With mBEEF, we obtain for TeAsCl (space group P6_3mc) an electron band mass of 0.23 m₀.
Calculations on substitutional Al on the Ti site (15-fold site) in Ti2Nb4Co7 (space group R3m) (1 in 8) with r2SCAN+rVV10 yield an electronic density of states near the Fermi level (within about 0.4 eV) of 1.087 states/eV per atom, a spin polarisation of the electronic states near the Fermi level of -12.33 %, a total spin magnetic moment of the cell of 29.81 μ_B and a highest spin magnetic moment among all atomic sites of 1.814 μ_B.
Calculations on neutral Sn on the Ag site in AgSn2 (space group I4/mmm) (27-atom cell) with LDA yield an electronic density of states near the Fermi level (within about 0.4 eV) of 0.396 states/eV per atom.
Calculations on CsRb2Mg12As9 (space group Cmmm) with SevenNet-0 (machine-learned potential) yield a G_VRH of 11.04 GPa, a Hill-averaged Young's modulus of 28.61 GPa, a highest zone-center phonon frequency of the computed cell of 311.3 cm-1, an enthalpy of mixing ΔH_mix from the P4/mmm end members CsMg4As3 and RbMg4As3 of 0.335 meV per atom, a νH of 0.295 and a polycrystalline longitudinal elastic wave velocity vl of 3.414 km s⁻¹.
With r2SCAN, we obtain for double perovskite strontium iron molybdate(100) surface (space group I4/m) (8.3 Å film) (remark: doubtful) a surface energy γ of 1.21 J m-2.
Calculations on substitutional Ca on the Mg site (site 2 of 2) in magnesium sulphide (space group Pmmn) (1 in 24) with GW (G₀W₀@r2SCAN) yield a theoretical widest gap in the density of states around EF of 5.035 eV and a theoretical gap between the highest occupied and lowest unoccupied levels of 5.035 eV.
With optB86b-vdW, we obtain for YScGe2 (space group Pmc21) (remark: doubtful: it includes the strain energy of another functional's geometry) a formation energy per atom of -0.89 eV/atom.
With PBEsol, we obtain for substitutional Br on the Cl site in cubic perovskite thallium manganese trichloride (1 in 18) a ΔE_sub of 0.39 eV.
With rVV10, we obtain for the neutral K self-interstitial in KCu3Se2 (space group C2/m) (36-atom cell, from the pure elements) (remark: doubtful: it includes the strain energy of another functional's geometry) an energy of formation of 1.74 eV.
With GW (G₀W₀@r2SCAN), we obtain for neutral Hg on the Cd site (site 4 of 5) in Cd5Hg2ZnS8 (space group P1) (32-atom cell) a theoretical widest gap in the density of states around EF of 1.333 eV and a theoretical gap between the highest occupied and lowest unoccupied levels of 1.333 eV.
Calculations on Mg2AuAg(110) surface (space group Fm-3m) (18.5 Å film) with MS-PBEl yield an electronic density of states near the Fermi level (within about 0.2 eV) of 0.297 states/eV per atom.
With HSE06, we obtain for substitutional Zr on the vanadium site in barium orthovanadate (space group R-3m) (1 in 4) (remark: doubtful: it includes the strain energy of another functional's geometry) a ΔE_sub of 2.47 eV.
With HSE06, we obtain for SrCuO6I (space group P312) a theoretical Eg of 2.62 eV.
With rMS-RPBEl, we obtain for CoPdHf3Si4 (space group Cm) an electronic density of states near the Fermi level (within about 0.4 eV) of 0.463 states/eV per atom.
Calculations on FeRhCu2 (space group I-4m2) with r2SCAN yield a V/N of 12.4 Å^3/atom.
Calculations on Hf5SnSb2(101) surface (space group I4/mcm) (12.5 Å film) with SevenNet-l3i5 (machine-learned potential) yield a surface energy γ of 0.98 J m-2.